A15 V3Au in Pm-3n | HSEsol | density of electronic states g(E) within roughly 0.4 eV on either side of the Fermi level 0.841 states/eV per atom
FeRh2S4 in I41/amd, Br_S center, 1 in 16 | AM05 | density of electronic states g(E) within roughly 0.4 eV on either side of the Fermi level 0.569 states/eV per atom | largest atomic spin magnetic moment 1.402 μ_B
Ti3InN in Pm-3m, Al_In center, 1 in 8 | PBEsol+DMFT | maximum PM-phase persistent d-shell moment 0.246 μ_B | maximum instantaneous local moment of a d shell 1.614 μ_B
ZrTa2Nb3 in P4/mmm, neutral N interstitial, 24-atom cell | r2SCAN | maximum host-atom displacement Δr_max 0.193 Å
Fe2NiP in P1, Os_Fe center (next to 7 Fe, 3 Ni and 4 P), 1 in 16 | SevenNet-0 (machine-learned potential) | substitutional energy 0.67 eV
Ir5CuAl4 in P4/mmm, (110) surface, 8.4 Å film | HISS (remark: doubtful: it includes the strain energy of another functional's geometry) | E_surf 2.67 J m⁻²
Hf3Au2Al in Fd-3m, Ag substituting for Au, 1 in 8 | SCAN0 | computed electronic gap between occupied and empty levels 0.000 eV
ScCu2Al in Fm-3m | AM05 | density of electronic states g(E) within roughly 0.2 eV on either side of the Fermi level 0.382 states/eV per atom | ⟨vF⟩ 5.662 10⁵ m/s
Mn3Ge in P63/mmc | optB86b-vdW | density of electronic states g(E) within roughly 0.4 eV on either side of the Fermi level 1.246 states/eV per atom | spin polarisation of the electronic states near the Fermi level 40.64 % | largest atomic spin magnetic moment 1.421 μ_B [observed: ordered moment = 2 μB (hexagonal, for Mn, neutron diffraction)]
ZrFe4P2 in P42/mnm, O_P center, 1 in 8 | r2SCAN | density of electronic states g(E) within roughly 0.4 eV on either side of the Fermi level 0.725 states/eV per atom | spin polarisation of the electronic states near the Fermi level -23.55 % | total spin magnetic moment of the cell 30.61 μ_B | largest atomic spin magnetic moment 2.257 μ_B
NaAg2TlSe2 in P-3m1, (11-20) surface, 8.9 Å film | MS1 | conduction band minimum below the vacuum level 3.54 eV
Cr16Si2Al9 in C2/m, close pair | r2SCAN | density of electronic states g(E) within roughly 0.4 eV on either side of the Fermi level 0.663 states/eV per atom | energy of the pair relative to the two isolated defects 0.135 eV
Zr5Sn3C in P63/mcm, neutral Sn-on-Zr antisite (8-fold site), 36-atom cell | HSE06 (remark: doubtful: the average over energy may be far from the value at the Fermi level itself, and can even change the other way) | density of electronic states g(E) within roughly 0.4 eV on either side of the Fermi level 0.384 states/eV per atom
Pd2Te(001) surface in I4/mmm, 8.2 Å film | r2SCAN+rVV10 | E_surf 1.33 J m⁻²
WPt4Cu3 in I4/mmm, (100) surface, 3.9 Å film | LDA (remark: doubtful: it includes the strain energy of another functional's geometry) | E_surf 2.69 J m⁻²
GdCuGa3(100) surface in I4mm, 4.1 Å film | PBEsol+SOC | computed band-gap energy 0.00 eV
Mn4FeNi5 in P2/m | r2SCAN (remark: doubtful: the cells may be in different spin or electronic states, so their differences needn't come from the stated change) | net magnetic moment μ 1.60 Bohr magnetons per atom
MoCoGe4 in Pmc21 | r2SCAN+rVV10 | density of electronic states g(E) within roughly 0.4 eV on either side of the Fermi level 0.382 states/eV per atom
MoAl12 in Im-3, neutral Al_i center, 52-atom cell, Mo-rich | PET-OMat-S (machine-learned potential) | defect formation enthalpy ΔHf 2.04 eV
TiAuZnGa in Pmmm, Cu substituting for Zn, 1 in 8 | PBEsol | density of electronic states g(E) within roughly 0.4 eV on either side of the Fermi level 0.619 states/eV per atom
NaCl-type DyS(110) surface, 3.9 Å film | BEEF-vdW (remark: not the ground state) | WF 2.85 eV
A15 Mo3Pt, substitutional vanadium on the Mo site, 1 in 24 | rMS-RPBEl (remark: doubtful: it includes the strain energy of another functional's geometry) | substitutional energy -0.51 eV
NiAl in P3m1 | MACE-MPA-0 (machine-learned potential) | ΔHf -0.27 eV atom⁻¹ [observed: NiAl (Pm-3m): formation enthalpy = -118.4 kJ/mol]
Cr3Si-type Nb3Pt, Ta_Pt center, 1 in 8 | PBEsol | density of electronic states g(E) within roughly 0.4 eV on either side of the Fermi level 0.994 states/eV per atom